Computed values

With DFT-PBEsol, we obtain for CaLaCuGa (F-43m) a ΔE_f of -0.3 eV atom⁻¹.
With WC, we obtain for Li3WO3F3 (R3) (remark: doubtful: it includes the strain energy of another functional's geometry) a ΔE_f of -2.6 eV atom⁻¹.
Calculations on PbO2 (Pnma) with SevenNet-0 (machine-learned potential) yield a ΔE_f of -0.8 eV atom⁻¹. Experiment gives PbO2 (rutile, P42/mnm) a formation enthalpy of -277 kJ/mol (298 K).
Calculations on a sheet of 1T-PdSe2 (P-3m1) (1 layer) with BEEF-vdW (remark: doubtful: it includes the strain energy of another functional's geometry) yield a ΔE_f of -0.1 eV atom⁻¹.
With DFT-r2SCAN, we obtain for InGaAs2 (I-42d) a ΔE_f of -0.4 eV atom⁻¹.
Calculations on IrPTe (Pmn2_1) with DFT-HSE06 (remark: doubtful: it includes the strain energy of another functional's geometry) yield a ΔE_f of -0.7 eV atom⁻¹.
With TM, we obtain for In2AuCoSb2 (R-3m) (remark: doubtful: it includes the strain energy of another functional's geometry) a ΔE_f of 0.0 eV atom⁻¹.
Calculations on CdCN2 (I-42d) with DFT-PBEsol yield a ΔE_f of 0.1 eV atom⁻¹.
With r2SCAN+SOC, we obtain for LaPd2SbP (P4/nmm) a ΔE_f of -1.0 eV atom⁻¹.
Calculations on AgBGeO4 (I-4) with DFT-HSE06 yield a ΔE_f of -1.7 eV atom⁻¹.
Calculations on NiZnAl4 (I4_1/amd) with SevenNet-l3i5 (machine-learned potential) yield a ΔE_f of -0.3 eV atom⁻¹.
With r2SCAN+SOC, we obtain for YPdSn (P-62m) (remark: doubtful: it includes the strain energy of another functional's geometry) a ΔE_f of -1.0 eV atom⁻¹.
With DFT-HSE06, we obtain for orthorhombic gersdorffite (NiAsS) (remark: doubtful: it includes the strain energy of another functional's geometry) a ΔE_f of -0.3 eV atom⁻¹.
With OFR2, we obtain for Hf5ZrCo2 (Cm) (remark: doubtful: it includes the strain energy of another functional's geometry) a ΔE_f of -0.2 eV atom⁻¹.
Calculations on Sr2IrGaO6 (C2/m) with MACE-MPA-0 (machine-learned potential) yield a ΔE_f of -2.1 eV atom⁻¹.
Calculations on VO2 (Pbca) with WC (remark: doubtful: it includes the strain energy of another functional's geometry) yield a ΔE_f of -2.5 eV atom⁻¹. In experiments on VO2 (monoclinic, P21/c), the formation enthalpy is -718 kJ/mol, or -2.48 eV/atom (298 K).
Calculations on Sr3Au2Sn2 (C2/m) with DFT-PBEsol yield a ΔE_f of -0.7 eV atom⁻¹.
With r2SCAN+D3(BJ), we obtain for SrYCuSe3 (Cmcm) a ΔE_f of -1.8 eV atom⁻¹.
Calculations on Nb4Rh4As3P (Pm) with optB86b-vdW (remark: doubtful: it includes the strain energy of another functional's geometry) yield a ΔE_f of -0.7 eV atom⁻¹.
Calculations on In5P3As2 (R-3m) with DFT-PBEsol yield a ΔE_f of 0.0 eV atom⁻¹.
Calculations on VRh5 (Cmmm) with SevenNet-l3i5 (machine-learned potential) yield a ΔE_f of -0.2 eV atom⁻¹.
With PET-OMAD-S (machine-learned potential), we obtain for InGaSb2Se2Te4 (Pm) (remark: doubtful: it includes the strain energy of another functional's geometry) a ΔE_f of -0.2 eV atom⁻¹.
Calculations on CaNi4Sn6 (I-42m) with DFT-r2SCAN yield a ΔE_f of -0.2 eV atom⁻¹.
With rVV10, we obtain for Rb2CdSnCl6 (R-3) a ΔE_f of -1.6 eV atom⁻¹.